DFT results

At the r²SCAN+rVV10 level, a short-circuited W(110)/Hf0.5Zr0.5O2(001)/W(110) capacitor with a polar Pca2_1 film (8 cation planes thick, ordered alloy, bcc W strained to fit the film, abrupt single-domain model, polarization counted from cubic fluorite, polarized from bottom to top, with one added H atom between cation planes 6 and 7 from the bottom, one per 79 Å², neutral cell, planes counted from the interface that the polarization points away from) (remark: not checked against measurements) shows an avg. cation Bader charge, cation plane no. 1 of 2.44 e, an avg. cation Bader charge, cation plane no. 2 of 2.67 e, an avg. cation Bader charge, cation plane no. 3 of 2.67 e, an avg. cation Bader charge, cation plane no. 4 of 2.67 e, an avg. cation Bader charge, cation plane no. 5 of 2.67 e and an avg. cation Bader charge, cation plane no. 6 of 2.67 e.
According to r²SCAN+rVV10, a shorted capacitor of polar (Pca21) Hf0.5Zr0.5O2 (001) between Nb(110) electrodes (8 cation planes thick, ordered alloy, bcc Nb strained to fit the film, abrupt single-domain model, polarization counted from cubic fluorite, polarized from bottom to top, with one O moved from the film's outermost layer into the electrode at the top interface, one per 79 Å², neutral cell, planes counted from the interface that the polarization points away from) (remark: not checked against measurements) has an avg. cation Bader charge, cation plane no. 1 of 2.35 e, an avg. cation Bader charge, cation plane no. 2 of 2.67 e, an avg. cation Bader charge, cation plane no. 3 of 2.67 e, an avg. cation Bader charge, cation plane no. 4 of 2.67 e, an avg. cation Bader charge, cation plane no. 5 of 2.67 e and an avg. cation Bader charge, cation plane no. 6 of 2.67 e.
At the r²SCAN+rVV10 level, a wurtzite Al0.67Sc0.33N(0001) capacitor with short-circuited Pt(111) electrodes (8 cation planes thick, ordered alloy with zigzag chains of the rarer cation, fcc Pt strained to fit the film, abrupt single-domain model, polarized from bottom to top, with one added N atom in the bottom electrode, one per 55 Å², neutral cell, planes counted from the interface that the polarization points away from) (remark: not checked against measurements) shows an avg. cation Bader charge, cation plane no. 1 of 2.23 e, an avg. cation Bader charge, cation plane no. 2 of 2.23 e, an avg. cation Bader charge, cation plane no. 3 of 2.23 e, an avg. cation Bader charge, cation plane no. 4 of 2.23 e, an avg. cation Bader charge, cation plane no. 5 of 2.23 e and an avg. cation Bader charge, cation plane no. 6 of 2.23 e.
According to r²SCAN+rVV10, a shorted metal-ferroelectric-metal structure of Pca2_1 Hf0.5Zr0.5O2(001) with Ta-terminated TaN(111) as top and bottom electrodes (8 cation planes thick, ordered alloy, rock-salt TaN strained to fit the film, abrupt single-domain model, polarization counted from cubic fluorite, with 1/2 F added for each outermost cation at its top interface, polarized toward the top interface, planes counted from the interface that the polarization points away from) (remark: not checked against measurements; an electrode reconstructed) has an avg. cation Bader charge, cation plane no. 1 of 2.28 e, an avg. cation Bader charge, cation plane no. 2 of 2.66 e, an avg. cation Bader charge, cation plane no. 3 of 2.67 e, an avg. cation Bader charge, cation plane no. 4 of 2.67 e, an avg. cation Bader charge, cation plane no. 5 of 2.67 e and an avg. cation Bader charge, cation plane no. 6 of 2.67 e.